Pt2Pd2GeSi3 in Pm, -3.6% [100] uniaxial strain
functional: DFT (r2SCAN)
maximum first-shell Pt–neighbour separation r_max: 3.028 Å
mean transverse normal strain: 1.193 %